Computed values

r2SCAN predicts that AgC3Ti4 (space group P6_3/mmc) has a lattice constant a of 3.070 Å and a lattice constant c of 23.91 Å.